First-principles data

With r2SCAN, we obtain for a defect pair of substitutional Sr on the Hf site and an O-site vacancy in ferroelectric orthorhombic hafnium dioxide (remark: the host may rearrange around Sr_Hf–v_O(+2)) a pairing energy (isolated defects minus complex) for (Sr_{Hf}–V_{O})•• formed from Sr_{Hf}× + V_{O}•• of 0.89 eV.